Simulation summary

Formula  Space group  Method  Result
Ta4FeRh  P4/mcc  SevenNet-0 (machine-learned potential)  elastic stiffness c44 40.86 GPa; ν (Hill average) 0.423; speed of sound (longitudinal, polycrystalline) 4.349 km/s; aggregate shear-wave velocity V_S 1.591 km/s; Θ_D (elastic) 211.7 K
tetragonal MoZr2Ge2  P4/mbm, tetragonal  PET-OMat-S (machine-learned potential)  elastic stiffness c44 109.4 GPa; ν (Hill average) 0.239
tetragonal NiIr4  I4/m, tetragonal  PET-OMat-S (machine-learned potential)  elastic stiffness c44 192.6 GPa; ν (Hill average) 0.273; speed of sound (longitudinal, polycrystalline) 5.114 km/s; aggregate shear-wave velocity V_S 2.859 km/s; Θ_D (elastic) 394.5 K
rhombohedral Ga2ZnAg4Ca  R-3m, rhombohedral  PET-OMAD-S (machine-learned potential)  elastic stiffness c44 14.80 GPa; ν (Hill average) 0.362; speed of sound (longitudinal, polycrystalline) 3.452 km/s; aggregate shear-wave velocity V_S 1.607 km/s; Θ_D (elastic) 204.3 K
Sr2TiO3F2  P4/nmm  SevenNet-l3i5 (machine-learned potential)  elastic stiffness c44 28.38 GPa; ν (Hill average) 0.327; speed of sound (longitudinal, polycrystalline) 5.553 km/s; aggregate shear-wave velocity V_S 2.816 km/s; Θ_D (elastic) 385.3 K
trigonal Ag2Pd7  P-31m, trigonal  EAM (force field)  elastic stiffness c44 36.62 GPa; ν (Hill average) 0.384; speed of sound (longitudinal, polycrystalline) 4.413 km/s; aggregate shear-wave velocity V_S 1.918 km/s; Θ_D (elastic) 260.7 K
tetragonal AlNi4  I4/m, tetragonal  EAM (force field)  elastic stiffness c44 123.1 GPa; ν (Hill average) 0.331; speed of sound (longitudinal, polycrystalline) 5.721 km/s; aggregate shear-wave velocity V_S 2.878 km/s; Θ_D (elastic) 432.2 K
hexagonal PdTiSi  P-62m, hexagonal  PET-MAD-S 1.6 (machine-learned potential)  elastic stiffness c44 98.13 GPa; maximum zone-centre phonon frequency ω_max of the modelled cell 385.6 cm^-1; ν (Hill average) 0.290; speed of sound (longitudinal, polycrystalline) 6.397 km/s; aggregate shear-wave velocity V_S 3.481 km/s; Θ_D (elastic) 471.7 K
tetragonal Ni7TaAs2  I4/mmm, tetragonal  MACE-MPA-0 (machine-learned potential)  elastic stiffness c44 74.05 GPa; ν (Hill average) 0.354; speed of sound (longitudinal, polycrystalline) 5.229 km/s; aggregate shear-wave velocity V_S 2.483 km/s; Θ_D (elastic) 351.9 K
tetragonal GaLiSe2  I-42d, tetragonal  PET-MAD-S 1.6+D3(BJ) (machine-learned potential)  elastic stiffness c44 28.77 GPa; maximum zone-centre phonon frequency ω_max of the modelled cell 358.5 cm^-1; ν (Hill average) 0.293; speed of sound (longitudinal, polycrystalline) 3.906 km/s; aggregate shear-wave velocity V_S 2.112 km/s; Θ_D (elastic) 247.3 K
tetragonal Ir3Fe13  P4/mmm, tetragonal  PET-OMat-S (machine-learned potential)  elastic stiffness c44 114.2 GPa; ν (Hill average) 0.273; speed of sound (longitudinal, polycrystalline) 5.071 km/s; aggregate shear-wave velocity V_S 2.833 km/s; Θ_D (elastic) 404.7 K
rhombohedral CrCsSe2  R-3m, rhombohedral  MACE-MPA-0 (machine-learned potential)  elastic stiffness c44 20.07 GPa; ν (Hill average) 0.247; speed of sound (longitudinal, polycrystalline) 3.486 km/s; aggregate shear-wave velocity V_S 2.021 km/s; Θ_D (elastic) 223.0 K
Zr3Se  I-4  PET-OMat-S (machine-learned potential)  elastic stiffness c44 49.41 GPa; ν (Hill average) 0.295; speed of sound (longitudinal, polycrystalline) 5.002 km/s; aggregate shear-wave velocity V_S 2.696 km/s; Θ_D (elastic) 325.8 K
rhombohedral Ga6NP4As  R3, rhombohedral  PET-OMAD-S (machine-learned potential)  elastic stiffness c44 40.32 GPa; maximum zone-centre phonon frequency ω_max of the modelled cell 488.4 cm^-1; ν (Hill average) 0.262; empirically predicted hardness H_V 7.261 GPa; speed of sound (longitudinal, polycrystalline) 5.646 km/s; aggregate shear-wave velocity V_S 3.206 km/s
trigonal Zr3S5Te  P31m, trigonal  PET-MAD-S 1.6+D3(BJ) (machine-learned potential)  elastic stiffness c44 5.22 GPa; ν (Hill average) 0.237
tetragonal Cu2NiMo  P4mm, tetragonal  PET-OMat-S (machine-learned potential)  elastic stiffness c44 110.9 GPa; ν (Hill average) 0.323; speed of sound (longitudinal, polycrystalline) 5.392 km/s; aggregate shear-wave velocity V_S 2.759 km/s; Θ_D (elastic) 396.1 K
trigonal VCrCsCl6  P312, trigonal  PBEsol  elastic stiffness c44 6.70 GPa; maximum spin magnetic moment on a single atom 3.030 μ_B; ν (Hill average) 0.311; speed of sound (longitudinal, polycrystalline) 3.441 km/s; aggregate shear-wave velocity V_S 1.802 km/s; Θ_D (elastic) 195.9 K
tetragonal AuPdPt4  P4/mmm, tetragonal  PET-MAD-S 1.6 (machine-learned potential)  elastic stiffness c44 39.17 GPa; ν (Hill average) 0.411; speed of sound (longitudinal, polycrystalline) 3.538 km/s; aggregate shear-wave velocity V_S 1.375 km/s; Θ_D (elastic) 185.5 K
tetragonal PdRhTi4  P4/mmm, tetragonal  PET-MAD-S 1.6 (machine-learned potential)  elastic stiffness c44 90.58 GPa; ν (Hill average) 0.310; speed of sound (longitudinal, polycrystalline) 5.519 km/s; aggregate shear-wave velocity V_S 2.898 km/s; Θ_D (elastic) 386.2 K
rhombohedral Al4RhIr2Ca  R-3m, rhombohedral  PET-OMat-S (machine-learned potential)  elastic stiffness c44 50.33 GPa; ν (Hill average) 0.248; speed of sound (longitudinal, polycrystalline) 4.647 km/s; aggregate shear-wave velocity V_S 2.689 km/s; Θ_D (elastic) 345.1 K
hexagonal Zn2BeSTe2  P6_3mc, hexagonal  MACE-MPA-0 (machine-learned potential)  elastic stiffness c44 16.24 GPa; ν (Hill average) 0.315; speed of sound (longitudinal, polycrystalline) 3.937 km/s; aggregate shear-wave velocity V_S 2.047 km/s; Θ_D (elastic) 236.1 K
Pb4CdS3Se2  R3m  SevenNet-0 (machine-learned potential)  elastic stiffness c44 26.24 GPa; ν (Hill average) 0.345; speed of sound (longitudinal, polycrystalline) 3.160 km/s; aggregate shear-wave velocity V_S 1.536 km/s; Θ_D (elastic) 171.6 K
rhombohedral AuPd2Si4  R-3m, rhombohedral  PET-OMAD-S (machine-learned potential)  elastic stiffness c44 26.73 GPa; ν (Hill average) 0.405; speed of sound (longitudinal, polycrystalline) 4.825 km/s; aggregate shear-wave velocity V_S 1.929 km/s; Θ_D (elastic) 257.6 K
Fe5PtPd2Ni2  P4mm  MACE-MPA-0 (machine-learned potential)  elastic stiffness c44 104.4 GPa; ν (Hill average) 0.308
tetragonal CuIr2Zr  P4/mmm, tetragonal  SevenNet-0 (machine-learned potential)  elastic stiffness c44 50.89 GPa; ν (Hill average) 0.388
tetragonal PdRb2H4  I4/mmm, tetragonal  PET-OMAD-S (machine-learned potential)  elastic stiffness c44 6.43 GPa; ν (Hill average) 0.261; speed of sound (longitudinal, polycrystalline) 2.718 km/s; aggregate shear-wave velocity V_S 1.545 km/s; Θ_D (elastic) 186.8 K
trigonal Bi2Li4NaCs  P3m1, trigonal  PET-MAD-S 1.6+D3(BJ) (machine-learned potential)  elastic stiffness c44 4.38 GPa; maximum zone-centre phonon frequency ω_max of the modelled cell 375.6 cm^-1; ν (Hill average) 0.229
rhombohedral GaIn4As3Sb2  R3m, rhombohedral  MACE-MPA-0 (machine-learned potential)  elastic stiffness c44 16.93 GPa; ν (Hill average) 0.317; empirically predicted hardness H_V 2.903 GPa; speed of sound (longitudinal, polycrystalline) 3.678 km/s; aggregate shear-wave velocity V_S 1.904 km/s; Θ_D (elastic) 201.5 K
rhombohedral ScNa2O6I  R-3, rhombohedral  MACE-MPA-0 (machine-learned potential)  elastic stiffness c44 42.32 GPa; ν (Hill average) 0.267; speed of sound (longitudinal, polycrystalline) 6.371 km/s; aggregate shear-wave velocity V_S 3.591 km/s; Θ_D (elastic) 516.9 K
tetragonal La4Ba  I4/mmm, tetragonal  PET-OMat-S (machine-learned potential)  elastic stiffness c44 13.36 GPa; ν (Hill average) 0.252; speed of sound (longitudinal, polycrystalline) 2.386 km/s; aggregate shear-wave velocity V_S 1.374 km/s; Θ_D (elastic) 132.2 K
KNaPH  P3m1  r2SCAN  elastic stiffness c44 4.78 GPa; ν (Hill average) 0.284; speed of sound (longitudinal, polycrystalline) 4.355 km/s; aggregate shear-wave velocity V_S 2.392 km/s; Θ_D (elastic) 279.5 K
tetragonal Pd12PtCuTa2  I4/mmm, tetragonal  PET-OMAD-S (machine-learned potential)  elastic stiffness c44 110.5 GPa; maximum zone-centre phonon frequency ω_max of the modelled cell 216.4 cm^-1; ν (Hill average) 0.329; speed of sound (longitudinal, polycrystalline) 4.819 km/s; aggregate shear-wave velocity V_S 2.433 km/s; Θ_D (elastic) 332.4 K